[LAK on r2SCAN geometries] amorphous In-Ga-Zn-O (In:Ga:Zn = 1:3:6), Zn atom (neighbours O at 1.83 and 1.85 Å; nearest metal Ga at 2.61 Å; 2.53 Å from the defect) at an O vacancy holding one H (charge 0; as H on metal; the missing O was bonded to 2 Ga and 1 Zn; nearest metals Ga at 1.8 Å, Zn at 2.0 Å, Ga at 2.4 Å, Zn at 2.5 Å and Zn at 3.1 Å) (remark: a learned potential made the glass; it may ionize in a larger cell; this form is never the stable one in HSE06): integrated s spin density within the atom's PAW sphere = 0.044 electrons, spin-up minus spin-down p occupancy of the atom's PAW sphere = 0.061 electrons, l = 2 spin population in the atom's PAW augmentation sphere = 0.036 electrons
[DFT (r2SCAN)] glassy InGaZnO4, In atom (neighbours O at 2.15, 2.15, 2.28, 2.28 and 2.43 Å; nearest metal Zn at 2.98 Å; 1.89 Å from the defect) with the most spin in its sphere at an O vacancy (charge +1; the missing O was bonded to 1 In, 1 Ga and 1 Zn; nearest metals In at 1.9 Å, Zn at 2.1 Å, Ga at 2.3 Å, In at 3.0 Å and In at 3.4 Å) (remark: a learned potential made the glass; it may ionize in a larger cell; this form is never the stable one in HSE06): integrated s spin density within the atom's PAW sphere = 0.109 electrons, spin-up minus spin-down p occupancy of the atom's PAW sphere = 0.043 electrons, l = 2 spin population in the atom's PAW augmentation sphere = 0.002 electrons
[LAK on r2SCAN geometries] non-crystalline Ga-Zn oxide of metal composition Ga:Zn = 1:1, Ga atom (neighbours O at 1.81, 1.84, 1.84 and 1.87 Å; nearest metal Ga at 3.00 Å; 4.94 Å from the defect) at an O vacancy (charge +1; the missing O was bonded to 2 Ga and 1 Zn; nearest metals Ga at 1.8 Å, Zn at 2.5 Å, Ga at 2.7 Å, Zn at 3.6 Å and Ga at 3.7 Å) (remark: a learned potential made the glass; this form is never the stable one in HSE06): integrated s spin density within the atom's PAW sphere = 0.003 electrons, spin-up minus spin-down p occupancy of the atom's PAW sphere = 0.004 electrons, l = 2 spin population in the atom's PAW augmentation sphere = 0.001 electrons
[LAK on r2SCAN geometries] amorphous In-Ga-Zn-O (In:Ga:Zn = 2:1:2), Ga atom (neighbours O at 1.84, 1.85 and 1.89 Å; nearest metal Zn at 3.09 Å; 1.8 Å from the defect) with the most spin in its sphere at an O vacancy (charge +1; the missing O was bonded to 2 In, 1 Ga and 1 Zn; nearest metals Ga at 1.8 Å, Zn at 1.9 Å, In at 2.7 Å, In at 2.7 Å and Zn at 3.3 Å) (remark: a learned potential made the glass; this form is never the stable one in HSE06): integrated s spin density within the atom's PAW sphere = 0.048 electrons, spin-up minus spin-down p occupancy of the atom's PAW sphere = 0.062 electrons, l = 2 spin population in the atom's PAW augmentation sphere = 0.011 electrons
[LAK on r2SCAN geometries] amorphous In-Ga-Zn-O (In:Ga:Zn = 10:1:1), O atom (neighbours Ga at 1.84 Å (which has 3 O), In at 2.09 Å (5 O), In at 2.27 Å (6 O); 2.98 Å from the defect) at an O vacancy (charge +1; the missing O was bonded to 2 Ga and 1 Zn; nearest metals Ga at 1.8 Å, Ga at 1.9 Å, Zn at 2.1 Å, Ga at 3.2 Å and In at 3.5 Å) (remark: a learned potential made the glass; it may ionize in a larger cell; this form is never the stable one in HSE06): integrated s spin density within the atom's PAW sphere = 0.005 electrons, spin-up minus spin-down p occupancy of the atom's PAW sphere = 0.064 electrons
[HSE06 on r2SCAN geometries] amorphous In-Ga-Zn-O (In:Ga:Zn = 2:3:1), Zn atom (neighbours O at 1.90, 1.99, 2.00 and 2.11 Å; nearest metal Ga at 2.82 Å; 5.11 Å from the defect) at an O vacancy (charge +1; the missing O was bonded to 1 In, 1 Ga and 1 Zn; nearest metals In at 1.9 Å, Zn at 2.3 Å, Ga at 2.6 Å, In at 3.0 Å and In at 3.2 Å) (remark: a learned potential made the glass; this form is never the stable one in HSE06): integrated s spin density within the atom's PAW sphere = 0.002 electrons, spin-up minus spin-down p occupancy of the atom's PAW sphere = 0.001 electrons, l = 2 spin population in the atom's PAW augmentation sphere = 0.001 electrons
[DFT (r2SCAN)] non-crystalline In-Ga oxide of metal composition In:Ga = 1:5, O atom (neighbours Ga at 1.85 Å (which has 3 O), Ga at 1.86 Å (4 O), Ga at 1.97 Å (5 O); 2.99 Å from the defect) at an O vacancy (charge +1; the missing O was bonded to 4 Ga; nearest metals Ga at 1.9 Å, Ga at 2.2 Å, Ga at 2.3 Å, Ga at 2.4 Å and Ga at 3.5 Å) (remark: a learned potential made the glass; it may ionize in a larger cell; this form is never the stable one in HSE06): integrated s spin density within the atom's PAW sphere = 0.007 electrons, spin-up minus spin-down p occupancy of the atom's PAW sphere = 0.033 electrons
[LAK on r2SCAN geometries] amorphous In-Ga-Zn oxide (In:Ga:Zn = 1:3:2), In atom (neighbours O at 2.08, 2.13, 2.18, 2.20 and 2.22 Å; nearest metal Zn at 3.04 Å; 3.1 Å from the defect) at interstitial H (charge 0; as H on metal; nearest metals In at 2.2 Å, Ga at 2.7 Å, Ga at 2.9 Å, Zn at 3.0 Å and Zn at 3.0 Å) (remark: a learned potential made the glass; this form is never the stable one in HSE06): integrated s spin density within the atom's PAW sphere = -0.001 electrons, spin-up minus spin-down p occupancy of the atom's PAW sphere = -0.001 electrons, l = 2 spin population in the atom's PAW augmentation sphere = 0.000 electrons
[HSE06 on r2SCAN geometries] non-crystalline In-Ga oxide of metal composition In:Ga = 3:1, O atom (neighbours Ga at 1.84 Å (which has 3 O), In at 2.21 Å (5 O), In at 2.32 Å (6 O), In at 2.37 Å (5 O); 2.76 Å from the defect) at an O vacancy (charge +1; the missing O was bonded to 3 In and 1 Ga; nearest metals Ga at 1.8 Å, In at 2.3 Å, In at 2.4 Å, In at 3.2 Å and In at 3.7 Å) (remark: a learned potential made the glass; it may ionize in a larger cell; this form is never the stable one in HSE06): integrated s spin density within the atom's PAW sphere = 0.006 electrons, spin-up minus spin-down p occupancy of the atom's PAW sphere = 0.039 electrons
[LAK on r2SCAN geometries] amorphous In-Ga-Zn oxide (In:Ga:Zn = 1:4:1), H atom (neighbours Ga at 1.62 Å (which has 3 O), Ga at 1.81 Å (4 O); nearest O at 2.55 and 2.64 Å; H at 2.25 Å) at an O vacancy holding two H (charge +1; as two H on metals; the missing O was bonded to 3 Ga and 1 Zn; nearest metals Ga at 1.8 Å, Ga at 2.0 Å, Ga at 2.4 Å, Zn at 2.5 Å and Ga at 3.5 Å) (remark: a learned potential made the glass; the structure isn't a minimum in HSE06; this form is never the stable one in HSE06): integrated s spin density within the atom's PAW sphere = 0.007 electrons
[DFT (r2SCAN)] amorphous In-Ga-Zn oxide (In:Ga:Zn = 3:2:1), H atom (neighbours In at 2.45 Å (which has 4 O); nearest O at 2.40 and 2.61 Å; H at 0.766 Å) at an O vacancy holding two H (charge +1; as H2; the missing O was bonded to 2 In, 1 Ga and 1 Zn; nearest metals Ga at 2.0 Å, Zn at 2.6 Å, In at 2.8 Å, In at 3.1 Å and In at 3.6 Å) (remark: a learned potential made the glass; it may ionize in a larger cell; this form is never the stable one in HSE06): integrated s spin density within the atom's PAW sphere = 0.033 electrons
[LAK on r2SCAN geometries] amorphous Ga2O3, Ga atom (neighbours O at 1.85, 1.95, 1.97 and 2.01 Å; nearest metal Ga at 2.88 Å; 1.67 Å from the defect) with the most spin in its sphere at an O vacancy (charge +1; the missing O was bonded to 3 Ga; nearest metals Ga at 1.7 Å, Ga at 1.9 Å, Ga at 2.5 Å, Ga at 3.0 Å and Ga at 3.5 Å) (remark: a learned potential made the glass; this form is never the stable one in HSE06): integrated s spin density within the atom's PAW sphere = 0.071 electrons, spin-up minus spin-down p occupancy of the atom's PAW sphere = 0.080 electrons, l = 2 spin population in the atom's PAW augmentation sphere = 0.011 electrons